DFT results

rev-vdW-DF2 run on the reaction WOF4* → WOF3* + F* on Si-terminated tetragonal WSi2(112) precovered with 4.8 CH3 per nm², 1.24 nm² cell (remark: the layer rearranges into a higher form than its reference, and a lower one may exist) finished: W-F distance in the transition state (breaking bond) = 2.09 Å, magnitude of the transition state's imaginary frequency (rigid slab) = 66 cm-1, net Bader charge on the adsorbate in the transition state = -0.70 e, zero-point correction to the forward barrier = -0.02 eV